Formula & Functional & Remark & Static (relaxed-ion) inverse interfacial capacitance [m²/F] & ΔEOT (relaxed ions) [Å] \\
\hline
Cu(110) (Fm-3m) covered by ScAlN$_2$(110) (Pmc2$_1$) & r2SCAN+rVV10 & an idealized interface; this method failed its lab check & 0.0 & 0.0 \\
Al(110) (Fm-3m) covered by AlF$_3$(10-14) (R-3c) & r2SCAN+rVV10 & an idealized interface; this method failed its lab check & -0.7 & -0.2 \\
P3221 SiO2(10-10) on monolayer MoS2 & r2SCAN+rVV10 & an idealized interface; this method failed its lab check & -7.2 & -2.5 \\
Ni(110) (Fm-3m) covered by LaScO$_3$(001) (Pnma) & r2SCAN+rVV10 & an idealized interface; this method failed its lab check & -0.1 & 0.0 \\
Mo$_2$N(101) (I4$_1$/amd) covered by YOF(01-12) (R-3m), which rearranged & r2SCAN+rVV10 & an idealized interface; this method failed its lab check & -0.7 & -0.2 \\
Mo$_2$N(101) (I4$_1$/amd) covered by CaF$_2$(111) (Fm-3m) & r2SCAN+rVV10 & an idealized interface; this method failed its lab check & -1.3 & -0.5 \\
Cu(100) (Fm-3m) covered by LaOBr(001) (P4/nmm) & r2SCAN+rVV10 & an idealized interface; this method failed its lab check & 1.0 & 0.3 \\
Ta(100) (Im-3m) covered by Si$_2$CN$_4$(100) (Aea2) & r2SCAN+rVV10 & an idealized interface; this method failed its lab check & -1.8 & -0.6 \\